First-principles data

Formula; Theory; Al Hirshfeld charge (product) [e]; Si Hirshfeld charge (product) [e]
gas-phase insertion Al(CH3CH(CH3)O)(CH3)2 + SiH2 → Al(CH3CH(CH3)O)(SiH2CH3)(CH3); ωB97X-D3(BJ); 0.51; 0.14